Calculated properties

| crystal | symmetry | case | functional | remark | result |
|---|---|---|---|---|---|
| Rh | Fm-3m | cleavage through a sheet of Zr on Rh sites in the (111) plane, 4.0 Zr per nm² or 1 per 4 primitive cells of the plane, neutral cell, cut between atomic planes 2.19 Å apart | DFT (r2SCAN) | r2SCAN probably overstates the clean faces' magnetism | rigid separation energy (at a rigid opening of 2.2 Å) 4.215 J/m²; rigid separation energy (rigidly separated, far apart) 4.587 J/m² |
| hexagonal aluminium nitride | P6₃mc, #186 | cleavage along the (101̄4) plane, wurtzite phase, 0.38 Å gap between the atomic planes at the cut, both surfaces ending in Al | DFT (r2SCAN) | - | rigid separation energy (at a rigid opening of 1.4 Å) 5.861 J/m²; rigid separation energy (at a rigid opening of 1.9 Å) 6.978 J/m²; rigid separation energy (at a rigid opening of 2.6 Å) 7.674 J/m²; rigid separation energy (at a rigid opening of 3.6 Å) 7.964 J/m² |
| hexagonal elemental ruthenium | P6₃/mmc, #194 | (0001) cleavage with In replacing Ru atoms at the fracture plane, In areal density 3.95 nm⁻², i.e. 1 per 4 in-plane primitive cells, uncharged cell, interlayer spacing 2.13 Å at the cut | DFT (r2SCAN) | r2SCAN probably overstates the clean faces' magnetism | rigid separation energy (at a rigid opening of 2.2 Å) 4.335 J/m²; rigid separation energy (rigidly separated, far apart) 4.733 J/m² |
| tetragonal vanadium trialuminide | I4/mmm, #139 | cleavage along the (100) plane, tI8 D0₂₂, cut between layers 1.87 Å apart, each half ending in a mixed V,Al plane | DFT (r2SCAN) | r2SCAN probably overstates the clean faces' magnetism | rigid separation energy (at a rigid opening of 0.15 Å) 0.112 J/m²; rigid separation energy (at a rigid opening of 0.3 Å) 0.401 J/m²; rigid separation energy (at a rigid opening of 0.45 Å) 0.800 J/m²; rigid separation energy (at a rigid opening of 0.49 Å) 0.915 J/m²; rigid separation energy (at a rigid opening of 0.6 Å) 1.230 J/m²; rigid separation energy (at a rigid opening of 0.8 Å) 1.739 J/m² |
| rhombohedral aluminum(III) oxide | R3̄c, #167 | (011̄2) cleavage with Si replacing Al atoms at the fracture plane, corundum-type structure, 2.05 Si per nm² or 1 per 2 primitive cells of the plane, neutral cell, cut between atomic planes 1.35 Å apart, with O outermost on both sides | DFT (r2SCAN) | - | rigid separation energy (at a rigid opening of 0.25 Å) 0.592 J/m²; rigid separation energy (at a rigid opening of 0.38 Å) 1.109 J/m²; rigid separation energy (at a rigid opening of 0.45 Å) 1.392 J/m²; rigid separation energy (at a rigid opening of 0.65 Å) 2.148 J/m²; rigid separation energy (at a rigid opening of 0.9 Å) 2.906 J/m²; rigid separation energy (at a rigid opening of 1.4 Å) 3.819 J/m² |
| cubic barium metastannate | Pm3̄m, #221 | cleavage along the (100) plane, perovskite (cubic), layer spacing 2.07 Å at the cut, mixed Ba–O and Sn–O terminations on the two sides | DFT (r2SCAN) | may depend on the slab's thickness | rigid separation energy (rigidly separated, far apart) 2.501 J/m² |
| hexagonal tantalum(III) nitride | P6̄m2, #187 | cleavage along a (101̄0) plane decorated with C interstitials, WC-type, 1/4 C per primitive surface cell (2.95 per nm²), neutral, cleavage plane between layers spaced 1.70 Å, one side N-terminated, the other Ta-terminated | DFT (r2SCAN) | r2SCAN probably overstates the clean faces' magnetism | rigid separation energy (at a rigid opening of 2.2 Å) 5.237 J/m²; rigid separation energy (rigidly separated, far apart) 5.417 J/m² |
| tetragonal tin(II) oxide | P4/nmm, #129 | cleavage along the (001) plane, PbO-type (litharge) structure, cleavage plane between layers 2.48 Å apart, Sn outermost on each side | r2SCAN+rVV10 | - | rigid separation energy (at a rigid opening of 0.15 Å) 0.008 J/m²; rigid separation energy (at a rigid opening of 0.3 Å) 0.028 J/m²; rigid separation energy (at a rigid opening of 0.45 Å) 0.055 J/m²; rigid separation energy (at a rigid opening of 0.6 Å) 0.085 J/m²; rigid separation energy (at a rigid opening of 0.8 Å) 0.127 J/m²; rigid separation energy (at a rigid opening of 1.05 Å) 0.178 J/m² |